1. Sn2Pb3Si3 (Amm2), +1.5% biaxial strain in the (001) plane: HSE06 (remark: doubtful: the k-mesh, or the interpolation on it, may be too coarse) density of states within about 0.2 eV of the Fermi level 0.082 states/eV per atom